Computed values

Task: estimate the DFT (PBEsol) result for LaCuAl4Si2 [#123].
Answer: magnetic moment per atom 0.0 μB/atom

Task: estimate the r2SCAN+rVV10 result for Pt2ScTe4I [#156].
Answer: magnetic moment per atom 0.0 μB/atom

Q: What does DFT (r2SCAN) give for SrCaPb2S4 [#129]?
A: The magnetic moment per atom is 0.0 μB/atom.

Q: What does DFT (r2SCAN) give for LiMgSn4 [#140]?
A: The magnetic moment per atom is 0.0 μB/atom.

Task: estimate the DFT (r2SCAN) result for Pa3Ni3Sn4 [#220].
Answer: magnetic moment per atom 0.0 μB/atom

Task: estimate the hybrid DFT (HSE06) result for cubic perovskite AgMgF3 [#221].
Answer: magnetic moment per atom 0.0 μB/atom

Task: estimate the DFT (PBEsol) result for LaY2PdAg2 [#123].
Answer: magnetic moment per atom 0.0 μB/atom

Q: What does DFT (r2SCAN) give for InZrS3Cl [#11]?
A: The magnetic moment per atom is 0.0 μB/atom.

Q: What does DFT (r2SCAN) give for Zr5Si3N [#193]?
A: The magnetic moment per atom is 0.0 μB/atom.

Q: What does DFT (PBEsol) give for Rb2(NO3)Cl [#160]?
A: The magnetic moment per atom is 0.0 μB/atom.

Q: What does DFT (r2SCAN) give for ThRh3B [Pm-3m]?
A: The magnetic moment per atom is 0.0 μB/atom.

Q: What does DFT (r2SCAN) give for KMgBi [#129]?
A: The magnetic moment per atom is 0.0 μB/atom.